TaNiSi4 [R-3m] by DFT (PBEsol) -> cell volume per atom 14.6 Å^3/atom
ordered AlP0.5As0.25Sb0.25 [Amm2] by DFT (PBEsol) (remark: doubtful) -> mean electronic dielectric constant ε_∞ 9.764, directionally averaged long-wavelength refractive index 3.125